First-principles data

an adlayer of atomic Br on Si-terminated Mo3Si(110), 1.35 nm² cell by optB88-vdW//rev-vdW-DF2 (remark: not checked against measurements; at best metastable in rev-vdW-DF2) → average formation energy per adsorbed species at 11.8 per square nanometre, relative to Br2 in the gas phase -0.86 eV
Cp-covered Ru(10-15), 1.35 nm² cell by RPBE//rev-vdW-DF2 (remark: not checked against measurements; lies above a mixture of thinner and denser layers in rev-vdW-DF2) → mean energy of formation per adsorbate from CH4(g) and H2(g) at 3.7 per nm² 6.32 eV
NH2 adlayer on the Al/Ni-terminated NiAl(110) surface, 0.94 nm² cell by RPBE//rev-vdW-DF2 (remark: not checked against measurements) → mean energy of formation per adsorbate from NH3(g) and H2(g) at 1.1 per nm² 0.02 eV, mean energy of formation per adsorbate from NH3(g) and H2(g) at 4.3 per nm² 0.10 eV, mean energy of formation per adsorbate from NH3(g) and H2(g) at 6.4 per nm² 0.14 eV, mean energy of formation per adsorbate from NH3(g) and H2(g) at 8.5 per nm² 0.15 eV
atomic N adlayer on Si-terminated NbSi2(10-12), 1.53 nm² cell by optB88-vdW//rev-vdW-DF2 (remark: not checked against measurements) → average formation energy per adsorbed species at 0.7 per square nanometre, relative to N2 in the gas phase -1.30 eV
atomic C overlayer on the Co-Si co-terminated (100) face of CoSi, 1.17 nm² cell by r2SCAN+rVV10//rev-vdW-DF2 (remark: not checked against measurements; the surface itself rearranges; may be far too high, as forms that rebuild the surface were set aside; the slab's lower magnetic state isn't used) → mean energy of formation per adsorbate from CH4(g) and H2(g) at 10.2 per nm² 2.86 eV
an adlayer of SiH on Ru/Si-terminated CsCl-type RuSi(110), 0.97 nm² cell by r2SCAN+rVV10//rev-vdW-DF2 (remark: not checked against measurements) → mean energy of formation per adsorbate from SiH4(g) and H2(g) at 1.0 per nm² -0.48 eV, mean energy of formation per adsorbate from SiH4(g) and H2(g) at 4.1 per nm² -0.71 eV, mean energy of formation per adsorbate from SiH4(g) and H2(g) at 8.2 per nm² -0.66 eV
an adlayer of CH3O on Al/Sc-terminated Al3Sc(111), 1.16 nm² cell by optB88-vdW//rev-vdW-DF2 (remark: not checked against measurements; the surface itself rearranges; at best metastable in rev-vdW-DF2; may be far too high, as forms that rebuild the surface were set aside) → ΔEf per adsorbate at θ = 12.1 nm⁻² (ref. CH4(g), H2O(g), H2(g)) 0.06 eV
SiF(ads) on tetragonal WSi2(112), Si termination, 1.24 nm² cell by RPBE//rev-vdW-DF2 (remark: not checked against measurements) → ΔEf per adsorbate at θ = 0.8 nm⁻² (ref. HF(g), SiH4(g), H2(g)) -0.84 eV, ΔEf per adsorbate at θ = 9.6 nm⁻² (ref. HF(g), SiH4(g), H2(g)) -0.88 eV, ΔEf per adsorbate at θ = 10.5 nm⁻² (ref. HF(g), SiH4(g), H2(g)) -0.77 eV